Computed values

Ba3UHf2O9 (space group P-3m1)
functional: r2SCAN+U
site-projected magnetic moment of U: 1.64 μB

RuNp3Rb2O12 (space group P-1, No. 2)
functional: r2SCAN+U
site-projected magnetic moment of Ru: 1.03 μB